1. amine-functionalized monoclinic HfO2(001) bearing 3.8 bridging NH2 and 3.8 bridging OH groups per square nanometer, Cl atom (bonded to Cl; accepting an H bond from N) of intact adsorbed Cl2, at a coverage of 0.95/nm²: r2SCAN on r2SCAN+rVV10 geometries (remark: the surface is metastable, as it has a lower form; at best metastable, as a reacted form is lower; a bond of the surface opens) Bader charge of Cl (ground state) -0.41 e, Bader charge of Cl (with the core hole, counting its charge) 0.12 e, adsorbate's gain of Bader electrons with the core hole (which overstates the charge transfer) 0.41